First-principles data

1. buckled-dimer p(2×2) phase of the clean (100) face of silicon, reaction PH2(tBu) → PH(tBu)* + H* (PH2(tBu) = (tert-butyl)phosphine), A = 1.18 nm² per cell: r2SCAN+rVV10 (remark: this method missed its lab check on barriers; a lower path may exist) activation barrier relative to the adsorbed state 0.53 eV, ΔETS (vs. separated reactants) -1.27 eV
2. SiO2(101) surface (α-cristobalite) bearing 4.9 OH/nm² as single silanols, reaction Y-O-H* + HfCl4 → Y-O-HfCl3* + HCl (next cycle's ligand exchange; following O-H* + YCp3 → O-Y(C5H5)2* + CpH and then O-Y(C5H5)2* + H2O → O-Y(C5H5)(OH)* + CpH and then O-Y(C5H5)(OH)* + H2O → O-Y(OH)2* + CpH; the grafted Y is bonded to three O and one OH of the surface), A = 1.63 nm² per surface cell: rev-vdW-DF2//r2SCAN+rVV10 (remark: r2SCAN+rVV10 missed its lab check on barriers; a surface group had already gained or lost an atom, unlike in the equation; no saddle was found; the starting fragment isn't quite the equation's) Ea from the adsorbed state 1.72 eV